Simulation summary

Pd14BiPbAs4 (space group Cmmm) by r²SCAN -> N(E) within ~0.4 eV of EF 0.441 states/eV per atom
Heusler TiCu2In by GGA-PBEsol -> N(E) within ~0.4 eV of EF 0.521 states/eV per atom
hexagonal LaAgSb (space group P6_3/mmc), Bi_Sb, 1 in every 12 substituted by r2SCAN+rVV10+SOC -> substitution energy 0.55 eV
rhombohedral MgCd2Zn2Se5 (space group R3m), V_Se^{0} (next to 1 Cd and 3 Mg), 40-atom simulation cell, with respect to the elemental phases by GGA-PBEsol -> E_f 3.24 eV